Calculated properties

| compound | symmetry | system | method | volume [Å³ per atom] |
|---|---|---|---|---|
| MgInF5 | #71 | - | MS2 | 13.8 |
| W2O5 | C2/c | -1% biaxial strain in the (001) plane | AM05 | 11.6 |
| Mg2GeSiN4 | #121 | - | PBEsol | 11.1 |
| BaCu4Sb2 | #166 | - | PBEsol | 19.9 |
| BaBiCuSe3 | #63 | - | r2SCAN | 26.9 |
| V2N | P42/mnm | - | PBEsol | 10.4 |
| Sr4Te3 | #166 | [1-100] axis strained uniaxially by -2.4% | PBEsol | 39.1 |
| 2H-NbS2 | P63/mmc | -0.75% uniaxial strain along [1-100] | r2SCAN+D3(BJ) | 19.0 |